Calculated properties

Compound & Case & Method & Remark & ¹⁷O quadrupolar coupling constant C_Q [MHz] & EFG asymmetry parameter η \\
\hline
amorphous InGaZnO4 of low density (5.53 g/cm³) & O atom (bonded to 2 Ga and 1 Zn; 3.87 Å from the defect) at an O vacancy (charge 0; the missing O was bonded to 1 In, 1 Ga and 1 Zn; nearest metals Zn at 2.2 Å, In at 2.2 Å, Ga at 2.6 Å, Zn at 3.2 Å and Zn at 3.3 Å) & DFT-r2SCAN & such values missed their lab check; a learned potential made the glass; it may ionize in a larger cell & 5.22 & 0.69 \\